Calculated properties

At the BLYP level, ordered Mg0.5Cd0.5B2 (#47) (remark: doubtful: it includes the strain energy of another functional's geometry) shows an energy relative to the composition-weighted average of MgB2 and CdB2 in their P6/mmm forms of 25.53 meV per atom.
At the SevenNet-0 (machine-learned potential) level, ordered Mg0.25Cd0.75B2 (#191) shows an energy relative to the composition-weighted average of MgB2 and CdB2 in their P6/mmm forms of -5.342 meV per atom.